hexagonal La2O2S(10-11) surface, 6.2 Å thin film | GGA-PBEsol | surface formation energy: 0.59 J/m^2
B20 CrSi(001) surface, 11.4 Å thin film | GGA-PBE (remark: doubtful: it includes the strain energy of another functional's geometry) | surface formation energy: 2.21 J/m^2
ordered Ge0.5Si0.5O2(100) surface (space group Pmn21, orthorhombic), 8.3 Å thin film | GGA-PBE (remark: doubtful: it includes the strain energy of another functional's geometry) | surface formation energy: 1.90 J/m^2
TiTaSi4(010) surface (space group P21/m, monoclinic), 3.6 Å thin film | RPBE (remark: doubtful: it includes the strain energy of another functional's geometry) | surface formation energy: 1.51 J/m^2